Calculated properties

According to DFT-HSE06, Rb2Al2BiAsH2 (Pm, #6) (-1.6% uniaxial strain along [010]) has a calculated lowest direct bandgap of 1.977 eV, an elastic strain energy of 1.251 meV per atom and a uniaxial normal stress (compression negative) of -0.943 GPa. At the WC level, 1T-palladium diselenide (+2% uniaxial strain along [1-100]) shows a D(E) averaged from about 0.2 eV below to about 0.2 eV above EF of 0.420 states/eV per atom, a ⟨vF⟩ of 5.732 10⁵ m/s, an elastic strain energy of 2.260 meV per atom and a uniaxial normal stress (compression negative) of 1.730 GPa. According to evGW0@r2SCAN, La2STeH2 (P-3m1, #164) (+1% uniaxial strain along [1-100]) has a calculated band gap of 3.19 eV. According to DFT-r2SCAN, CaAlBr6 (Fm-3m, #225) has a formation energy per atom of -1.39 eV per atom. According to r2SCANh, ordered Hg0.25Cd0.75Se0.5Te0.5 (R3m, #160) (-1% biaxial strain in the (10-10) plane) has a calculated band gap of 0.70 eV. According to HSE06@PBE, ordered Ge0.125Si0.875 (Cm, #8) (-1.6% biaxial strain in the (010) plane) has a calculated band gap of 0.86 eV. According to MACE-MPA-0 (machine-learned potential), GdTlS2 (R-3m, #166) has a V/N of 27.0 A^3/atom. At the HSEsol level, SnTe2 (P63mc) shows a calculated band gap of 0.00 eV. At the MS-PBEl level, TiW2Mo4Al (R3m, #160) (+2% uniaxial strain along [0001]) shows a D(E) averaged from about 0.4 eV below to about 0.4 eV above EF of 0.838 states/eV per atom. According to DFT-HSE06, Mg5BeNiS8 (Immm, #71) has a density of 2.846 g/cc, an average nearest-neighbor distance of 2.397 Å, a unit-cell parameter a of 6.970 Å, a lattice parameter b of 7.255 Å, a lattice parameter c of 10.28 Å and an average distance from the S site to its first coordination shell of 2.509 Å. According to DFT-HSE06, Cu2GaFeO4 (P-6m2) (+2.25% shear strain between [1-100] and [0001]) has a net magnetic moment μ of 0.62 μB/atom. At the DFT-r2SCAN level, CaCd2O3 (Cmmm) shows a density of 5.795 g/cc, an average nearest-neighbor distance of 2.182 Å, a unit-cell parameter a of 4.509 Å, a lattice parameter b of 12.25 Å, a lattice parameter c of 3.246 Å and a mean distance d_avg of the 4 nearest atoms from the Cd site of 2.200 Å. At the DFT (LDA) level, ZrNb2ReS8 (P3m1, #156) shows a D(E) averaged from about 0.4 eV below to about 0.4 eV above EF of 0.593 states/eV per atom. According to MACE-MPA-0 (machine-learned potential), Ba2BiPO2Te3 (Cm) has a frequency of the lowest Γ-point optical mode (negative values denote imaginary frequencies) of 19.32 cm^-1. According to DFT-HSE06, UPdSb2 (P4/nmm) has a D(E) averaged from about 0.4 eV below to about 0.4 eV above EF of 0.440 states/eV per atom and a largest local magnetic moment (spin contribution) of 2.019 μ_B. According to DFT-r2SCAN, FeAlSe3 (Cmc21) has a calculated band gap of 0.00 eV. According to DFT-PBEsol, MnCoB2 (Pmc21, #26) (at 2 GPa) has a D(E) averaged from about 0.2 eV below to about 0.2 eV above EF of 0.642 states/eV per atom, a degree of spin polarisation around EF of -38.23 %, a largest local magnetic moment (spin contribution) of 1.605 μ_B, a magnetocrystalline anisotropy energy E_MCA (positive favors an easy axis) of 0.000 meV per atom, a magneto-crystalline anisotropy energy (MAE) per volume (positive values favour an easy axis) of -0.001 MJ/m³ and a μ_orb of the most magnetic element of 0.009 μ_B. According to PET-OMat-S (machine-learned potential), CuAl3As2Te2 (P-4m2, #115) (remark: without LO-TO splitting) has a highest phonon wavenumber at q = 0 (without LO–TO splitting) of 364 cm^-1. At the SevenNet-l3i5+D3(BJ) (machine-learned potential) level, strontium titanium oxide (Amm2, #38) shows a formation energy per atom of -3.24 eV per atom. In experiments on SrTiO3 (Pm-3m), the formation enthalpy is -1672.4 kJ/mol (298 K). According to DFT-r2SCAN, CoNi5Cu4 (P4/mmm) (-2.4% uniaxial strain along [100], other dimensions held) has a largest local magnetic moment (spin contribution) of 1.923 μ_B. At the DFT-HSE06 level, Sb2InSe4Cl (C2/m, #12) shows a calculated lowest direct bandgap of 1.800 eV. At the DFT-PBEsol level, CrPt6Cu (Fm-3m, #225) (at 4 GPa) (remark: doubtful) shows a net magnetic moment μ of 0.26 μB/atom. At the DFT-PBEsol level, AuAlSiSe4 (I-4, #82) shows a B0 of 43 GPa. According to PET-OMAD-S (machine-learned potential), SrLaAgSe3 (C2/m, #12) has a B0 of 40 GPa. According to DFT-HSE06, Mg2PN3 (Cmc21) (+2.4% uniaxial strain along [010]) has a calculated lowest direct bandgap of 5.712 eV, an elastic strain energy of 4.180 meV per atom and a uniaxial normal stress (compression negative) of 5.340 GPa. According to DFT-r2SCAN, Sn2Zn4SSe5 (Cm) has a calculated lowest direct bandgap of 1.833 eV. At the vdW-DF level, GeSi6C3 (R3m, #160) shows a D(E) averaged from about 0.2 eV below to about 0.2 eV above EF of 0.189 states/eV per atom. At the OFR2 level, FeCo3Cd4 (P4/mmm, #123) shows a calculated band gap of 0.00 eV. At the DFT-PBEsol level, CrMnAl (I4mm, #107) shows a frequency of the lowest Γ-point optical mode (negative values denote imaginary frequencies) of 282.8 cm^-1. According to HSE12s, Ta2Nb7 (C2/m, #12) (at 2 GPa) has a calculated band gap of 0.00 eV. At the HSE06+BSE level, α-dimagnesium tricarbide (at 6 GPa) shows an electron–hole binding energy of the lowest direct excitonic state of 0.674 eV, a strong-absorption onset (α = 10 μm⁻¹) of 2.951 eV, a reflectance at 589 nm of 19.39 % and a refractive index at 589 nm of 2.574. According to PET-OMat-S (machine-learned potential), WV3O8 (Cmmm) (+2% biaxial strain in the (001) plane) has a V/N of 11.3 A^3/atom.